Computed values

Formula; Space group; Theory; Result
Ti2Ni2Pt; P4/mbm, no. 127; r²SCAN; "colour CIELAB (L*) 77; colour CIELAB (a*) 0.00; colour CIELAB (b*) -4; colour CIELAB (C*) 4"
Cs2Na(CO3)2; R-3m, no. 166; r²SCAN; site moments (O) 0.11 μB
K4Pa3PuTe8; R-3m, no. 166; r2SCAN+rVV10; "site moments (Pa) 1.45 μB; site moments (Pu) 5.27 μB"
BaAl2P2; P21/c; r²SCAN; distance to the next valence band 0.20 eV
Na3Lu(CO3)3; Ama2; r²SCAN; formation energy -2.13 eV per atom
Pt2AsTe; P-6m2, no. 187; r²SCAN; resistivity times mean free path along worst axis 10.4 ×10⁻¹⁶ Ω m²
Mg9In2Sn; P4/mmm, no. 123; r²SCAN; "unscreened plasma energy of free electrons 6.98 eV; least unscreened plasma energy over polarisations 6.66 eV; lowest plasmon 11.73 eV; plasmonic quality −ε1/ε2 at 633 nm 1.1; sunlight absorbed by an opaque piece 20 %; daylight through a 10 nm film 16 %"
Rb2Co3AcF12; R-3, no. 148; r2SCAN+U; states at the Fermi level 0.29 per eV per atom
MnRh2Se4; Fd-3m, no. 227; r²SCAN; "elastic constant (C11) 124 GPa; elastic constant (C12) 68.6 GPa; elastic constant (C44) 37.0 GPa"
Ag4GaAl7; P-3m1, no. 164; r²SCAN; "states at the Fermi level per eV per atom of its element (Ag 4d) 0.059; states at the Fermi level per eV per atom of its element (Ga 4s) 0.097; states at the Fermi level per eV per atom of its element (Ga 4p) 0.30; states at the Fermi level per eV per atom of its element (Al 3p) 0.21"
GdH2Cl; R-3m, no. 166; r2SCAN+rVV10; volume 14.8 Å³ per atom
C16H13FO3S; P-1, no. 2; r²SCAN; r2SCAN gap without the coupling 3.52 eV
YAu2Si2; P4/nmm, no. 129; r²SCAN; "absorption of a small sphere in water (400 to 700 nm) 13 μm²/μm³; absorption of a small sphere in water (700 to 1350 nm) 5.4 μm²/μm³"
Na3DyY2S6; C2/m, no. 12; r²SCAN; electron effective mass 0.56 electron masses
Ca2PdP2; C2/m; r²SCAN; states at the Fermi level 0.21 per eV per atom
Tl4Pa3NpO12; Im-3m; r²SCAN; largest spin moment within a sphere 1.83 μB
ScVTe2O8; P21/c, no. 14; r2SCAN+rVV10; "quadrupole coupling size (V) 3.63 MHz; highest NQR line (V) 0.722 MHz"
Zr2Pt9In; P4/mmm, no. 123; r²SCAN; "field gradient Vzz (Zr) -0.18 ×10²¹ V/m²; field gradient's asymmetry (Zr) 0.00; quadrupole coupling size (Zr) 0.778 MHz; highest NQR line (Zr) 0.233 MHz; field gradient Vzz (In) 1.88 ×10²¹ V/m²; field gradient's asymmetry (In) 0.00"
TiWAs4; Cm; r²SCAN; elastic constant (C46) 12.8 GPa
CoNi4Ga5; P4/mmm; r²SCAN; "mean Bader charge (Co) -0.32 e; mean Bader charge (Ni) -0.34 e; mean Bader charge (Ga) 0.34 e"
CuNiTe; F-43m, no. 216; r²SCAN; "permittivity at 633 nm (ε1) 6.3; permittivity at 633 nm (ε2) 8.1"
Mg4Au2Zn; R-3m; r²SCAN; states at Fermi level with spin-orbit coupling 0.29 per eV per atom
Ba2MnTe3; Pnma, no. 62; r2SCAN+rVV10; "hole mass (along c) 0.94 m_e; hole mass (along a) 1.6 m_e; hole mass (along b) 3.8 m_e"
MnCo2InC; P4/mmm, no. 123; r²SCAN; "interband ε2 (0.5 eV) 44; interband ε2 (0.75 eV) 30; interband ε2 (1 eV) 22; interband ε2 (1.25 eV) 20; interband ε2 (1.5 eV) 17; interband ε2 (2 eV) 17"
Dy3Ir4Ge13; Pm-3n, no. 223; r²SCAN; "electrons per atom (filled shells, Dy 5d) 2.2; band centre from the Fermi level (filled shells, Dy 5d) -3.71 eV; electrons per atom (filled shells, Ir 5d) 8.0; band centre from the Fermi level (filled shells, Ir 5d) -3.75 eV; electrons per atom (filled shells, Ge 4s) 1.5; band centre from the Fermi level (filled shells, Ge 4s) -8.72 eV"
Mo4Ir5Zn; P4/mmm, no. 123; r²SCAN; "mean Bader charge (Mo) 0.91 e; mean Bader charge (Ir) -0.82 e; mean Bader charge (Zn) 0.49 e"
La5Mg2Ru3; I213; r²SCAN; "interband ε2 (0.5 eV) 64; interband ε2 (0.75 eV) 45; interband ε2 (1 eV) 36; interband ε2 (1.25 eV) 30; interband ε2 (1.5 eV) 33; interband ε2 (2 eV) 26"
Zr3Zn2; C2/m, no. 12; r²SCAN; resistivity times mean free path along worst axis 35.9 ×10⁻¹⁶ Ω m²
WMnRuGa; F-43m, no. 216; r²SCAN; states at the Fermi level 0.13 per eV per atom
Ba4GeI4; C2/m, no. 12; r2SCAN+rVV10; "mean Bader basin volume (Ba) 31.2 Å³; mean Bader basin volume (Ge) 53.4 Å³; mean Bader basin volume (I) 58.0 Å³"
K3Zn2SnF9; P-3m1, no. 164; r²SCAN; "mean Bader basin volume (K) 19.5 Å³; mean Bader basin volume (Zn) 8.4 Å³; mean Bader basin volume (Sn) 19.1 Å³; mean Bader basin volume (F) 15.1 Å³"
moctezumite (PbUTe2O8); -; r2SCAN+rVV10; "nearest neighbours (U–O) 1.84 Å; nearest neighbours (Te–O) 1.87 Å; nearest neighbours (Pb–O) 2.31 Å"